Computed values

Task: estimate the RPBE//rev-vdW-DF2 result for the reaction Ir(C2H4)2(Cp)* → Ir(C2H4)(Cp)* + C2H4* on Ir(211) precovered with 4.4 CO per nm² (1.82 nm² cell) (remark: this method puts whole depositions too far uphill; an adsorbate's ring lies on the surface, and has nearly left its metal).
Answer: reaction energy at infinite separation of the adsorbed species -1.26 eV

Task: estimate the rev-vdW-DF2 result for RhCl(PF3)2* + Al* → Rh(PF3)2* + AlCl* on Rh(100) (remark: this method puts whole depositions too far uphill; a bond is so stretched that an adsorbate may be little more than its pieces; a ligand is bound by another atom than usual).
Answer: reaction energy at infinite separation of the adsorbed species -0.43 eV